DFT results

orthorhombic GeSi5(100) surface in No. 44, 7.8 Å thick hydrogen-passivated film by HSE06@PBE → ionization potential 5.10 eV
Pt2HgSe3 in P-3m1, neutral Pt vacancy (6-fold site), 36-atom cell by LDA → density of states within about 0.4 eV of the Fermi level 0.172 states/eV per atom
Ta4NbN5 in P-6m2, neutral Ta vacancy (site 2 of 2), 40-atom cell by r2SCAN → density of states within about 0.4 eV of the Fermi level 0.176 states/eV per atom
Al3Sn in I4/mmm, neutral Al vacancy (site 2 of 2), 32-atom cell, Al-rich by PBEsol → defect formation energy 0.19 eV
β-N4Si3(0001) surface in No. 176, 4.4 Å thick film by PBE+D3(BJ) → ionization potential 5.66 eV
orthorhombic ordered Ge1.5Si1.5N4 in No. 44 by PBE → theoretical band gap 2.22 eV
orthorhombic ordered Sn2.25Si0.75O4 in No. 21, V_{O}⁰ (site 5 of 6), pure-element reservoirs, 28-atom supercell by SevenNet-l3i5 (machine-learned potential) → defect formation energy 3.41 eV
tetragonal CTa in No. 139, V_{Ta}⁰, 32-atom simulation cell, -1.6% equibiaxial strain parallel to (001) by r2SCAN → density of states within about 0.4 eV of the Fermi level 0.296 states/eV per atom